{"formula": "bare a-InGaZnO4 surface", "case": "surface Ga atom (bonded to H and 3 O; 1.9 Å below the adsorbate-free surface's top heavy atom) beside reacted trisilylamine (split into H8NSi3 (on O and Zn) and H (on Ga)), θ = 0.86 nm⁻²", "xc": "HSE06 ΔSCF on r²SCAN+rVV10 geometries", "remark": "its lab check passed, but had no case like this; one small patch, and a learned potential made the glass; its calibration, in a metal, may not carry over; other products may be lower", "core-level Ga 2p3/2 binding energy (from the vacuum level of the adsorbate-free surface, calibrated to one measured line) [eV]": 1123.05}